Computed values

Compound & Method & Result \\
\hline
a-Ti$_{0.50}$(Si,Ge)0.50/Si$_{0.5}$Ge$_{0.5}$ (wide contact sample 6, dopant: Sb on Ge, plane 4, site 6, NN: 2 Ge, 2 Si) & a tunnelling model on r²SCAN (VASP, relaxed) & log₁₀(ρ$_c$ in Ω·cm²) -9.27 \\
a Σ3(111) grain boundary in Rh with S in hole 1 & r²SCAN & segregation energy per defect -0.236 eV; grain boundary energy per unit area -0.503 J m-2; excess volume 1.67 Å; area-specific resistance 0.4538 fΩ m² \\